First-principles data

compound & symmetry & case & functional & result \\
\hline
orthorhombic InGa$_{2}$P$_{2}$Sb & #44 & +1.5% biaxial strain in the (010) plane & PET-OMAD-S (machine-learned potential) & energy relative to the unstrained cell 3.801 meV/atom; mean in-plane stress, positive in tension 1.683 GPa \\
monoclinic calcium copper germanide Ca$_{2}$CuGe$_{2}$ & #12 & +0.5% uniaxial strain along [100] & DFT-r2SCAN & volume 21.3 Å³ per atom \\
Hf7AlC2N2 & Pmm2 & +3% biaxial strain in the (001) plane & DFT-r2SCAN & density of states within about 0.4 eV of the Fermi level 0.465 states/eV per atom; energy relative to the unstrained cell 33.58 meV/atom; mean in-plane stress, positive in tension 11.15 GPa \\
hexagonal silver indium tin antimonide Ag$_{6}$In$_{2}$SnSb & #187 & - & GAM & formation energy 0.15 eV per atom \\